Crystal & Space group & System & Method & Result & experiment \\
\hline
⅔ H + ⅓ SH on Ge(111) & - & - & PBEsol & grafting energy -0.117 eV per site & - \\
MgO: MgO with 2 B and 1 H added, and 3 Mg removed, in charge state −2, structure f13080 & - & - & PBEsol & net change in energy since the start -3.46 eV & - \\
KSiBO4 & P312 & - & r2SCAN & V/N 11.7 Å³ per atom & - \\
LiSrSF & P4/nmm & (102) surface & r2SCAN & surface formation energy 0.57 J/m2 & - \\
CaCu5-type GdCu5 & - & - & r2SCAN & formation energy -0.17 eV per atom & - \\
TbRu2Ge2 & #139 & (001) surface plane & learned potential, on a structure that it relaxed and DFT didn't & E_ads(H) (MLIP relaxation and energy) 0.06 eV; MLIP adsorption energy of CH3 (MLIP-relaxed structure) 0.54 eV; hydrogen adsorption energy minus CH3 adsorption energy, relaxed and evaluated with a machine-learning interatomic potential -0.48 eV & - \\
hafnium diphosphide & #62 & (111) surface plane & r2SCAN & surface formation energy 1.28 J/m2 & - \\
bismuth trichloride & #70 & - & r2SCAN+rVV10 & formation energy -1.20 eV per atom & BiCl3 (phase not stated): formation enthalpy = -379.1 kJ/mol (298 K) \\